- AgOsCl2F6 (Cmmm): r2SCAN+rVV10 energy of formation -1.48 eV per atom
- Fe2(TeO3)3 (Pnma): r2SCAN+U energy of formation -1.35 eV per atom
- Na3PuO4 (Cmmm): r2SCAN+U energy of formation -2.42 eV per atom
- Lu3Ge4 (Cmcm): r2SCAN energy of formation -0.76 eV per atom
- Tl2CuCdBr6 (I4/m): r2SCAN+rVV10 energy of formation -0.79 eV per atom
- Y2PdGe3 (Pmm2): r2SCAN energy of formation -0.85 eV per atom
- Sr2SiS4 (Pnma): r2SCAN energy of formation -1.77 eV per atom
- Hf2PdGa2 (P4/mbm): r2SCAN energy of formation -0.69 eV per atom
- MgScVS4 (Imma): r2SCAN energy of formation -1.67 eV per atom
- AgBi4Te7 (P-3m1): r2SCAN+rVV10 energy of formation -0.21 eV per atom
- Y3RuGe3 (C2/m): r2SCAN energy of formation -0.91 eV per atom
- C10H11BrN4 (P-1): r2SCAN+rVV10 energy of formation 0.00 eV per atom
- YMn6Si6 (P6/mmm): r2SCAN energy of formation -0.40 eV per atom
- Nb2W5Mo5 (C2/m): r2SCAN energy of formation -0.06 eV per atom
- Rb2CeInBr6 (P2_1/c): r2SCAN+U energy of formation -1.86 eV per atom
- Ti5VFe4 (P4/mmm): r2SCAN energy of formation -0.17 eV per atom